Relaxed structures from a DFT study of the gas-phase abstraction ZrF4 + SiCl3 → ZrF3 + SiCl3F

They can include metastable forms and fragments. Learned potentials proposed many of the starting structures.

The products' complex (3 Cl, 4 F, 1 Si and 1 Zr atoms, doublet), relaxed in ωB97X-D3(BJ):
9
pbc="F F F"
Zr -0.55 0.894 0.735
F -0.492 0.868 2.621
F -0.654 2.718 0.262
F -2.31 0.278 0.372
F 1.044 -2.494 -2.018
Cl 1.954 0.667 0.387
Si 1.181 -1.23 -1.041
Cl -0.001 -1.84 0.608
Cl -0.173 0.139 -1.926

The reactants' complex (3 Cl, 4 F, 1 Si and 1 Zr atoms, doublet), relaxed in ωB97X-D3(BJ):
9
pbc="F F F"
Zr 1.585 -0.465 -0.045
F 2.318 -0.066 1.667
F 0.781 1.017 -0.989
F 0.642 -2.117 -0.117
F 3.124 -0.804 -1.1
Cl -2.08 -0.394 -1.495
Si -1.883 1.06 -0.092
Cl -3.708 1.519 0.684
Cl -0.78 0.248 1.487

The products' complex (3 Cl, 4 F, 1 Si and 1 Zr atoms, doublet), relaxed in ωB97X-D3(BJ):
9
pbc="F F F"
Zr 0.114 -0.476 1.177
F 0.062 1.283 1.884
F 1.044 0.671 -0.679
F -1.254 -1.365 2.123
F 1.73 -1.146 1.881
Cl 0.042 2.019 -3.027
Si -0.086 0.331 -1.86
Cl -1.765 0.636 -0.61
Cl 0.113 -1.953 -0.889
